LDA predicts that barium hexafluorohafnate (BaHfF6) (R-3m) has a softest optical mode frequency at q = 0 (negative if unstable) of -72.98 cm⁻¹.

PBEsol gives C1 N4 Ti2 (P-3m1) a softest optical mode frequency at q = 0 (negative if unstable) of 164.4 cm⁻¹, a relative permittivity ε_r (electronic contribution, averaged over directions) of 10.42, an isotropically averaged linear thermal expansion coefficient (TEC) at 300 K of 7.550 ppm/K, a basal-plane linear expansion coefficient α_⊥ at 300 K of 8.893 ppm/K, an α_c at 300 K of 4.864 ppm/K and a Grüneisen constant γ at 300 K of 1.541.

PET-OMAD-S (machine-learned potential) predicts that Hg2 Se1 Te2 Zn1 (Imm2) has a softest optical mode frequency at q = 0 (negative if unstable) of 15.35 cm⁻¹.

r²SCAN predicts that C1 N2 O2 Y2 (P-3m1) (+2.25% shear strain between [11-20] and [1-100]) has a softest optical mode frequency at q = 0 (negative if unstable) of 120.5 cm⁻¹, a relative permittivity ε_r (electronic contribution, averaged over directions) of 3.798 and a n_avg (long-wavelength limit, mean over directions) of 1.949.